DFT results

AlH3(N(CH3)3) adsorbed on Al/Sc-terminated Al3Sc(111) precovered with 16.4 Al per nm², periodic surface cell of 1.16 square nanometres | RPBE//rev-vdW-DF2 (remark: the same calculation in rev-vdW-DF2 missed its lab check on clean surfaces; the surface itself rearranges; an adsorbed state may be short-lived; it may split as it lands) | shift in adsorption energy vs. the clean surface (positive if weaker): 0.21 eV
wurtzite AlN with Yb on 8.33% of the cation sites, stress-free, one quasi-random Al44Yb4N48 cell | r2SCAN+rVV10 (remark: not checked against measurements) | unit-cell parameter a: 3.160 Å | c: 5.011 Å
an SnS-type monolayer of GeSe, at +2% strain along the zigzag axis with the other axis held, relaxed from a polar start | DFT (LDA) (remark: not checked against measurements) | normal component of the 2D stress tensor along armchair (tension-positive convention): 0.48 N/m | stress along the zig-zag direction (2D, positive for tension): 1.17 N/m
elementary step CH3CHO* + * → CH3CO* + H* on Rh(111) | rev-vdW-DF2 (remark: the saddle is mainly another motion than the bond's breaking) | C-H bond length in the transition state (breaking bond): 1.16 Å | absolute value of the transition-state imaginary frequency, frozen slab: 239 cm^-1 | net charge on the adsorbate at the saddle point (Bader partitioning): -0.27 e | zero-point energy contribution to the forward activation barrier: -0.07 eV
pseudomorphic Fe film on Au(110) | DFT-PBEsol (remark: the same calculation in r2SCAN+rVV10 missed its lab check on wetting; two layers have merged into one denser, buckled layer; a form with a torn or sheared substrate is lower) | energy change per atom on transferring metal from its unstrained bulk to monolayer 2: 0.85 eV
4H-carborundum, titanium at an interstitial site, 4H polytype, charge +1, spin 3/2, about C3v symmetry, nucleus: Si with 4 C at 1.79 to 1.98 Å and 1 Ti at 2.22 Å, 2.22 Å from the atom with the most spin, mean of 3 alike | DFT-HSE06 (remark: the isotropic part lacks core polarization) | smallest-magnitude principal value of the ²⁹Si hyperfine tensor: 0.48 MHz | middle principal silicon-29 HFC value by magnitude: -0.66 MHz | largest-magnitude principal component of A(²⁹Si): -7.17 MHz
isolated slab with 6 metal-atom layers built from bulk P42/nmc HfO2 in the (101) orientation, indexed using lattice parameters 3.6, 3.6 and 5.2 Å, nothing adsorbed, 2 Lu-for-Hf substitution(s) with 1 O vacancy per 45 Å² cell, dopants at the film center | one-shot HSE06 on r2SCAN+rVV10 orbitals and geometries (remark: not checked against measurements; includes the doped film's leaving its phase) | solution energy (taking up bixbyite Lu2O3 and giving off monoclinic HfO2): -0.593 eV per Lu
the product complex of the gas-phase silylation InCp + SiH4 → In(SiH3) + CpH, singlet | ωB97M-V//ωB97X-D3(BJ) (remark: not checked against measurements) | enthalpy relative to the separated reactants at 298 K: 117.1 kJ/mol
alpha-aluminium oxide [R-3c, rhombohedral], vacant aluminum site, charge +1, spin 1, about C1 symmetry, nucleus: O with 1 O at 1.48 Å and 2 Al at 1.99 to 2.10 Å, 2.7 Å from the atom with the most spin | DFT-HSE06 (remark: the state is in doubt) | ¹⁷O HFC principal value A_ii (lowest in magnitude): -1.01 MHz | ¹⁷O HFC principal value A_ii (second largest in magnitude): -1.37 MHz | ¹⁷O principal hyperfine coupling constant (largest in magnitude): -10.5 MHz | core-polarization contribution to the ¹⁷O isotropic hyperfine coupling constant: 2.64 MHz
two-atom system of uncharged Al and S in free space, lowest-energy state found, with respect to the isolated atoms | scalar-relativistic MP2 (remark: not checked against measurements) | E_int at R = 0.125 Å: 10566.9 eV | E_int at R = 0.15 Å: 7758.6 eV | E_int at R = 0.2 Å: 4523.6 eV | E_int at R = 0.25 Å: 2841.5 eV | E_int at R = 0.3 Å: 1906.3 eV | E_int at R = 0.35 Å: 1356.9 eV
gas-phase reaction BHCl2 → BCl + HCl | optB88-vdW//PBE0-D3(BJ) (remark: the same calculation in ωB97M-V missed its lab check on main-group barriers; the saddle lies below the separated products) | enthalpy barrier at 298 K for one step: 325.0 kJ/mol
the reaction AlH(N(CH3)2)* → AlH* + N(CH3)2* on Al/Ir-terminated IrAl(110) | harmonic transition-state theory on optB88-vdW//rev-vdW-DF2 (remark: the same calculation in rev-vdW-DF2 missed its lab check on barriers; the barrier may be far too high, as the path may not begin at the reactant's lowest pose) | log10 k_b (s⁻¹ per site, unit coverages) at 300 °C: 10.2
silver bismuthate [R-3, rhombohedral], r2SCAN-optimized geometry | LAK + Boltzmann transport with a constant mean free path (remark: the same calculation in r2SCAN missed its lab check; its Fermi surface is small, so slight doping could change this greatly) | ordinary R_H at 295 K (H ∥ a, low-field limit, negative if electron-like): -28.2 ×10⁻¹⁰ m³/C | R_H (ordinary, B → 0, B ∥ c, T = 295 K, negative if electron-like): -155 ×10⁻¹⁰ m³/C | directionally averaged low-field Hall coefficient R_0 at T = 295 K: -70.5 ×10⁻¹⁰ m³/C
hafnium mononitride [Fm-3m, cubic], oxygen interstitial migration, H2O/H2 atmosphere at 1 bar per gas, treated as a dilute solid solution with no compound precipitation | RPBE + harmonic transition-state theory on rescaled r2SCAN geometries and vibrations (remark: not checked against measurements) | log10 permeability in atoms/(m·s) at 100 °C: -36.2 | log10 permeability in atoms/(m·s) at 400 °C: -10.8 | log10 permeability in atoms/(m·s) at 800 °C: 1.0
diamond cubic Si [Fd-3m], interstitial vanadium (V, which isn't a vacancy), charge +1, spin 2, about D2d symmetry, nucleus: Si with 4 Si at 2.35 to 2.36 Å, 6.1 Å from the atom with the most spin, mean of 8 alike | DFT-HSE06 (remark: the ground state is unsure; the isotropic part lacks core polarization) | ²⁹Si isotropic hf coupling (A_xx + A_yy + A_zz)/3: -1.46 MHz | A_dip(²⁹Si) (A∥ = A_iso + 2A_dip): -0.18 MHz
CH3CH(CH)NC(CH3)NCH(CH3)CH3 adsorbed on the Co(0001) surface | RPBE//rev-vdW-DF2 (remark: the same calculation in rev-vdW-DF2 missed its lab check) | formation energy referenced to gas-phase CH4, NH3 and H2: 10.06 eV
SiMe3Cl adsorbed on fluorinated monoclinic HfO2(-111), with 18.3 F per nm², molecular adsorption, coverage 0.76 nm⁻² | r2SCAN+rVV10 (remark: the surface is metastable, as it has a lower form; a bond of the surface opens) | net charge of the adsorbed species by Bader partitioning: 0.14 e | adsorbate-induced shift of the vacuum level: -1.38 eV
B1 magnesia, osmium substitutional on magnesium, most stable geometry for each charge state | DD-r2SCAN (remark: not checked against measurements) | relaxation volume ΔV_rel of the 0 charge state: 2.3 Å³ | dE_f/dε for biaxial strain in the (001) plane, tension positive, q = 0: -37 meV/% | strain derivative of the defect formation energy under uniaxial tension along [110], charge state 0: -17 meV/%
cubic zinc telluride, nitrogen at an interstitial site | r2SCAN+rVV10 with HSE06 band edges (remark: a lower state may be missing; such peaks were too low in GaN) | luminescence peak if a centre of charge 0 captures an electron radiatively: 1.00 eV
a-InGaZnO4 at a low density of 5.53 g/cm³, Ga atom (bonded to 4 O; 3.38 Å from the defect) at an O vacancy holding two H (charge 0; as two H on metals; the missing O was bonded to 1 Ga and 2 Zn; nearest metals Zn at 1.7 Å, Ga at 2.2 Å, Zn at 2.6 Å, Zn at 3.3 Å and Ga at 3.7 Å) | LAK on r2SCAN geometries (remark: such values missed their lab check; a learned potential made the glass; includes a lasting rearrangement of the glass; the sign means little, as η is near 1) | ⁷¹Ga C_Q: 17.0 MHz
bare W(110), H2O adsorbed on a full inhibitor layer of 2,2,6,6-tetramethyl-3,5-heptanedione (enol) (bound by Hthd → C11H19O2* + ½ H2; 1.3 per nm²), 1.48 nm² cell | rev-vdW-DF2//r2SCAN+rVV10 (remark: r2SCAN+rVV10 missed its lab check on layers' densities and losses) | non-dissociative adsorption energy (negative if bound): -0.55 eV
zinc-blende GaAs [F-43m], C on Ga's site, neutral, 1 unpaired electron, 1e20 defects/cm³ | r2SCAN + T-matrix and Boltzmann transport (remark: this method missed its lab check; leaves out scattering by the defect's spin or reorientation; the change in the bonds probably reaches beyond the atoms calculated) | lattice thermal conductivity κ_L at 200 K: 35.9 W/(m·K) | lattice thermal conductivity κ_L at 400 K: 20.7 W/(m·K) | lattice thermal conductivity κ_L at 600 K: 14.5 W/(m·K)
Sc-doped wurtzite AlN with Sc on 50% of cation sites, confined to alternate (0001) planes, Al24Sc24N48 supercell, cell relaxed to zero stress, no domain walls | DFT-HSE06 | elastic constant C11: 283 GPa | elastic constant C12: 125 GPa | elastic constant C13: 133 GPa | elastic constant C33: 200 GPa | elastic constant C44: 78 GPa
wurtzite zinc(II) oxide, silicon substitutional on zinc adjacent to a vacant zinc site, charge +2, spin 1, about Cs symmetry, nucleus: O with 3 Zn at 2.00 to 2.01 Å, with the most spin, mean of 2 alike | DFT-HSE06 | p contribution to the site's PAW-sphere spin magnetisation: 0.683 electrons
(101) surface of α-cristobalite SiO2 with 4.9 Q³ silanols/nm², band of the O-H stretch of OH bonded to Hf and Si (one mode per cell) at the reacting site after the step Hf-O-H* + SiH3(NiPr2) → Hf-O-SiH3* + HNiPr2 (earlier: HfCl4 binds at O-H and loses Cl as HCl, then H2O replaces the grafted group's Cl with OH, releasing HCl (three times)), slab model with a cell area of 1.6 nm² | rev-vdW-DF2 (remark: the product may have lower forms) | d_avg of the bonds involved in the stretching mode: 0.979 Å
product complex for NH3 + Si(OCH3)(OSiH3)3 → CH3OH + Si(NH2)(OSiH3)3 in the gas phase, singlet; second reactant: a molecular model of a methoxy group; surface modeled: silica | ωB97X-D3(BJ) | Si-N internuclear distance for the bond formed in going from reactants to products: 1.73 Å | Mayer bond order for the silicon–nitrogen bond established in the course of the reaction: 1.20
aqueous cleavage of the Ge-Ge bond of Ge(GeH3)(OH)2-GeH3 (a cluster model of germanium) by HF with acetic acid, 3 additional explicit water molecules, 1 M preassociated etchant, associative pathway | ωB97M-V/SMD//B3LYP-D4 (remark: this method missed its lab check; the change with temperature is unreliable; ωB97M-V's barriers for Ge and SiGe are far above those from measured etch rates) | activation free energy at 80 °C (largest rise from the reactants or any earlier minimum): 137.4 kJ/mol | log10 k (Eyring, per bond, k in s⁻¹, 80 °C, 1 M preassociated etchant): -7.5
Li2AgAl [F-43m, cubic], r2SCAN-optimized geometry | r2SCAN + Boltzmann transport with a constant mean free path (remark: this method missed its lab check) | ordinary low-field Hall coefficient R_H at 295 K (negative for electrons): 0.615 ×10⁻¹⁰ m³/C
Mo [Im-3m], Ti-Ti pair (Ti on Mo's site), 108-site supercell | PBEsol on rescaled r2SCAN geometries (remark: the same calculation in r2SCAN missed its lab check on indium's pairs in Cu and Ag) | E_b of the most stable configuration found (E_b > 0 for attraction): -0.021 eV
amorphous In-Zn-O with In:Zn = 1:1, Zn atom (bonded to 4 O at 1.93 to 2.02 Å) (the lower in coupling of 2 such), defect-free quenched configuration #1 | r2SCAN with semicore states (remark: such values missed their lab check; a learned potential made the glass) | ⁶⁷Zn quadrupole coupling constant (C_Q): -16.3 MHz
BaMgGe [P4/nmm, tetragonal], r2SCAN-optimized geometry | DFT-r2SCAN (remark: its Fermi surface is small, so slight doping could change this greatly) | Sharvin conductance per unit area through the (001) plane: 0.0312 ×10¹⁵ S/m² | Sharvin conductance per unit area through the (100) plane: 0.0524 ×10¹⁵ S/m² | Sharvin conductance per unit area through the (110) plane: 0.0501 ×10¹⁵ S/m² | Sharvin conductance per unit area through the (101) plane: 0.0473 ×10¹⁵ S/m² | Sharvin conductance per unit area through the (111) plane: 0.0484 ×10¹⁵ S/m²
amorphous mixed oxide of indium, gallium and zinc in the atomic proportions 4:1:1, O atom (bonded to 3 In and 1 Zn; 3.96 Å from the defect) at an O vacancy holding two H (charge +2; as one H on metal and a hydroxyl; the missing O was bonded to 2 In, 1 Ga and 1 Zn; nearest metals In at 1.6 Å, Ga at 2.4 Å, In at 2.5 Å, Zn at 2.8 Å and In at 3.7 Å) | LAK on r2SCAN geometries (remark: such values missed their lab check; a learned potential made the glass) | electric quadrupole coupling constant C_Q of the O-17 nucleus: 1.37 MHz